Calculated properties

1. gaseous SnEtCl3: PBE0-D3(BJ) central-atom-to-ligand Sn-C distance 2.131 Å, central-atom-to-ligand Sn-Cl distance 2.316 Å, IAO atomic charge at the Sn center 1.26 e, atoms-in-molecules (AIM) charge of the central Sn atom 1.90 e
2. the gas-phase dissociative ionization e⁻ + MnMe(CO) → Mn(CO)⁺ + CH3 + 2 e⁻: B2GP-PLYP-D3(BJ)//ωB97X-D3(BJ) (remark: not checked against measurements; spin-contaminated; a structure keeps a stray imaginary mode) minimum energy thermochemically required for the reaction at 0 K 8.53 eV